Computed values

| Formula | Symmetry | System | Theory | Remark | Electron band mass [m₀] |
|---|---|---|---|---|---|
| ordered Cs0.5K0.5SnP | P3m1 | 1/1 superlattice | DFT-PBEsol | - | 0.13 |
| IIn | Cmcm | - | DFT (LDA) | - | 0.18 |
| ordered In0.5Al0.5ScO3 | R3 | - | DFT (LDA) | - | 0.52 |
| SiS2-type BeCl2 | - | - | PBE+D3(BJ) | doubtful: the result may have an error that comes from the set-up or the analysis | 0.68 |
| LuO3Y | P3m1 | - | DFT-PBEsol | - | 0.46 |
| Ag2TaNbO6 | R-3 | 1 + 1 superlattice | LAK | - | 0.50 |
| Ga2InO6Sc | P-3m1 | 1/1 superlattice | DFT-r2SCAN | - | 0.33 |
| ordered Ba0.5Sr0.5O2 | Pmmn | 2/2 superlattice | DFT-PBEsol | - | 0.58 |
| Ga4P2SbAs | Cm | 1 + 1 superlattice | GLLB-SC | - | 0.09 |
| ordered Al0.25In0.25Ga0.5As | P-4m2 | 2/2 superlattice | DFT-PBEsol | - | 0.03 |
| ordered Ba0.5Sr0.5Hf0.5Zr0.5O3 | F-43m | 1/1 superlattice | DFT-PBEsol | - | 0.47 |
| CsPSn | P6_3mc | - | DFT-PBEsol | - | 0.15 |
| ordered LaAl0.5Ga0.5O3 | P4/mmm | 1/1 superlattice | DFT-PBEsol | - | 0.54 |
| LaYLuAlO6 | R3 | 1 + 1 superlattice | DFT-r2SCAN | - | 0.63 |
| Al2N4ScY | Cm | - | DFT-r2SCAN | - | 0.40 |
| Ag2InTe4Y | P222_1 | 2/2 superlattice | DFT (LDA) | - | 0.15 |
| AsGePZn | P-4 | 2/2 superlattice | DFT-PBE | - | 0.04 |
| ordered Cd0.25Hg0.25Zn0.5S | P3m1 | 1/1 superlattice | PBE+D3(BJ) | - | 0.11 |
| C6GeHfSi4 | P3m1 | 1/1 superlattice | SCAN | - | 0.83 |
| 3R-MoSSe | R3m | - | optB88-vdW | - | 0.71 |
| ordered Ba0.5Sr0.5Mg2Bi2 | P-3m1 | 1/1 superlattice | DFT-PBE | - | 0.03 |
| ordered GaAl0.5In0.5O3 | Pm | 2/2 superlattice | DFT-PBEsol | - | 0.27 |
| WSeS | P-6m2 | 4 + 4 superlattice | DFT (LDA) | - | 0.53 |
| layered hexagonal AlN | P6_3/mmc | - | DFT-PBEsol | - | 0.31 |
| BaSrZrTiO6 | Pm | 1 + 1 superlattice | DFT-PBEsol | doubtful | 0.90 |
| AlGaO3 | Cm | 2/2 superlattice | DFT-PBEsol | - | 0.42 |
| Ba6Bi2NP | P-3m1 | 1/1 superlattice | PBE+D4 | - | 0.20 |
| HfGeZr2O8 | P1 | 2 + 2 superlattice | DFT-r2SCAN | - | 1.64 |
| cubic perovskite Br3CdCs | Pm-3m | - | PBEsol+D3 | - | 0.15 |
| ordered K0.5Li0.5TaO3 | R3 | - | DFT-PBE | doubtful: the result may have an error that comes from the set-up or the analysis | 0.72 |
| ordered In0.25Al0.75As | Amm2 | - | DFT-r2SCAN | doubtful | 0.31 |
| ZrSnS4 | P3m1 | - | RPBE | - | 0.58 |